A (10-10)-oriented surface of hexagonal vanadium iron silicide (V2Fe3Si) [#194] (8.0 Å slab) was studied in DFT (r2SCAN) (remark: doubtful), where its surface energy equals 2.58 J/m2.

Within r2SCAN+D3(BJ), a (001)-oriented surface of tetragonal tantalum niobium oxide (TaNb2O6) [#136] (17.5 Å slab) is found to have a surface energy of 1.53 J/m2.

The (11-20) surface of CoAuIn3 [P3m1] (4.5 Å film) was studied in BEEF-vdW (remark: doubtful: it includes the strain energy of another functional's geometry), where its surface energy equals 0.65 J/m2.

The (100) surface of CdZnSSe [Pmn21] (8.1 Å film) was studied in PBEsol+D3(BJ) (remark: doubtful: it includes the strain energy of another functional's geometry), where its surface energy equals 0.64 J/m2.

The (100) surface of Rb3AuI2 [I4/mmm] (5.1 Å film) was studied in hybrid DFT (HSE06), where its surface energy equals 0.14 J/m2.

Within vdW-DF, the (001) surface of LaPd2Au [Pmma] (20.5 Å film) (remark: doubtful: it includes the strain energy of another functional's geometry) is found to have a surface energy of 1.06 J/m2.

Within DFT (r2SCAN), rhombohedral BeCd3S2Te2 (11-20) [#160] (10.5 Å slab) is found to have a surface energy of 0.27 J/m2.

Within MACE-MPA-0 (machine-learned potential), a (100)-oriented surface of tetragonal hafnium cobalt silicide (HfCoSi) [#139] (9.2 Å slab) is found to have a surface energy of 2.33 J/m2.

Within hybrid DFT (HSE06), a (001)-oriented surface of orthorhombic lanthanum gallium selenide (LaGaSe2) [#63] (8.4 Å slab) (remark: doubtful: it includes the strain energy of another functional's geometry) is found to have a surface energy of 0.97 J/m2.

Within DFT (r2SCAN), a (11-20)-oriented surface of hexagonal Ba4PdCuZn2 intermetallic [#187] (8.9 Å slab) is found to have a surface energy of 0.50 J/m2.

The (010) surface of SrAg2GaSn [Imm2] (6.7 Å film) was studied in BLYP (remark: doubtful: it includes the strain energy of another functional's geometry), where its surface energy equals 0.49 J/m2.

A (100)-oriented surface of monoclinic Mn2Pd3Au6 intermetallic [#12] (8.6 Å slab) was studied in optB86b-vdW (remark: doubtful: it includes the strain energy of another functional's geometry), where its surface energy equals 1.64 J/m2.

The (111) surface of YbPb3 [Pm-3m] (11.1 Å film) was studied in BLYP (remark: doubtful: it includes the strain energy of another functional's geometry), where its surface energy equals 0.18 J/m2.

tetragonal magnesium telluride (100) [#136] (11.6 Å slab) was studied in DFT (PBEsol), where its surface energy equals 0.20 J/m2.

The (010) surface of Ca3Ni2Ga4 [C2/m] (4.3 Å film) was studied in DFT (LDA) (remark: doubtful: it includes the strain energy of another functional's geometry), where its surface energy equals 1.08 J/m2.

Within HISS+SOC, a (101)-oriented surface of tetragonal Pt4Ag intermetallic [#87] (9.9 Å slab) (remark: doubtful: it includes the strain energy of another functional's geometry) is found to have a surface energy of 2.06 J/m2.

Within DFT (LDA), cubic cobalt phosphoselenide (001) [#198] (11.0 Å slab) (remark: doubtful: it includes the strain energy of another functional's geometry) is found to have a surface energy of 1.36 J/m2.

Within hybrid DFT (HSE06), a (110)-oriented surface of cubic YScAgCu intermetallic [#216] (7.2 Å slab) (remark: doubtful: it includes the strain energy of another functional's geometry) is found to have a surface energy of 1.18 J/m2.

Within N12, cubic cadmium oxide (001) [#223] (11.4 Å slab) is found to have a surface energy of 0.81 J/m2. When CdO (Fm-3m) is measured, the mean surface energy is 0.5 J/m² (rough surface enthalpy from heat of dissolution of powder, heat of solution calorimetry).

A (101)-oriented surface of tetragonal Ba4CaZn intermetallic [#123] (8.0 Å slab) was studied in DFT (PBEsol), where its surface energy equals 0.48 J/m2.

Within hybrid DFT (HSE06), the (100) surface of Nb2NiGe2 [C2/m] (17.1 Å film) (remark: doubtful: it includes the strain energy of another functional's geometry) is found to have a surface energy of 2.03 J/m2.

Within SevenNet-0 (machine-learned potential), a (10-11)-oriented surface of rhombohedral nickel copper germanide (Ni2CuGe4) [#166] (9.8 Å slab) is found to have a surface energy of 0.57 J/m2.

Within DFT (LDA), a (100)-oriented surface of monoclinic Pd5Ag2 intermetallic [#15] (12.3 Å slab) (remark: doubtful: it includes the strain energy of another functional's geometry) is found to have a surface energy of 2.26 J/m2.

rhombohedral zinc hexafluorotitanate (11-20) [#148] (13.3 Å slab) was studied in hybrid DFT (HSE06) (remark: doubtful: it includes the strain energy of another functional's geometry), where its surface energy equals 0.75 J/m2.

tetragonal W2MoGe2Si4 (110) [#107] (6.9 Å slab) was studied in DFT (r2SCAN), where its surface energy equals 2.17 J/m2.

Within DFT (PBEsol), the (11-20) surface of Ti2VC [P63/mmc] (4.4 Å film) is found to have a surface energy of 2.46 J/m2.

Within r2SCAN+SOC, the (100) surface of SrCuZnGe2 [P4/nmm] (8.6 Å film) is found to have a surface energy of 0.86 J/m2.

A (100)-oriented surface of monoclinic TaMo intermetallic [#12] (11.9 Å slab) was studied in DFT (PBEsol), where its surface energy equals 3.22 J/m2.

Within DFT (LDA), a (010)-oriented surface of orthorhombic Nb5Mo intermetallic [#65] (13.7 Å slab) (remark: doubtful: it includes the strain energy of another functional's geometry) is found to have a surface energy of 2.60 J/m2.

Within DFT (LDA), a (100)-oriented surface of tetragonal Pt8Al intermetallic [#139] (8.3 Å slab) (remark: doubtful: it includes the strain energy of another functional's geometry) is found to have a surface energy of 2.89 J/m2.

Within HISS, rhombohedral Sn4SbP2 (10-11) [#166] (10.5 Å slab) (remark: doubtful: it includes the strain energy of another functional's geometry) is found to have a surface energy of 0.42 J/m2.

Within HISS, a (001)-oriented surface of orthorhombic VPt5Ni6 intermetallic [#71] (16.9 Å slab) (remark: doubtful: it includes the strain energy of another functional's geometry) is found to have a surface energy of 2.06 J/m2.